Simulation summary

Task: estimate the r2SCAN result for Na substituting for Zn at the Te core of a 30° Shockley partial in cubic ZnTe (zinc telluride) (F4̄3m, no. 216) (b = 1/6⟨112⟩, ξ ∥ ⟨110⟩, slip plane (111), lowest-energy core configuration found, one defect every 17.3 Å along the line).
Answer: dNN(Na), bulk, q = -1 2.87 Å and net charge on the sodium atom from Löwdin population analysis, for the bulk defect with total charge -1 0.58 e